First-principles data

| Compound | Space group | System | Functional | Remark | Result | measured |
|---|---|---|---|---|---|---|
| PtMnSe4 | C2/m | 2D sheet, 1 layer | r2SCAN+rVV10 | not the ground state | electron affinity 5.19 eV | - |
| BaNCOI | Pnma | arsenic substitutional on carbon (As_{C}), 1 in 8 | HSE06 | - | lattice constant a 8.647 Å; lattice constant b 4.670 Å; lattice constant c 12.18 Å; mean distance from the doped site to its 2 nearest neighbours 1.690 Å; change in volume per atom 1.890 % | - |
| W3CrB4 | Imm2 | (010) surface, 7.7 Å film | HSE06 | doubtful: it includes the strain energy of another functional's geometry | surface energy 3.56 J/m2 | - |
| HfNiP | Pnma | (010) surface, 5.5 Å film | PBEsol | - | surface energy 2.35 J/m2 | - |
| PdNiSi | P-62m | - | MACE-MPA-0 (machine-learned potential) | - | energy of formation -0.51 eV/atom | - |
| AlCoCl6 | - | 2D sheet | HSE06 | - | electron affinity 4.91 eV | - |
| CrB-type YGe | - | (100) facet, 8.5 Å film | HSE06 | - | calculated band gap 0.00 eV | bulk YGe (Cmcm): band gap = 0 eV (metallic, no gap) |
| MgO8Cl2 | P21/c | S substituting for Cl, 1 in 8 | r2SCAN+D3(BJ)-ATM | - | net spin moment of the cell 1 μB; largest spin moment on one atom 0.500 μB | - |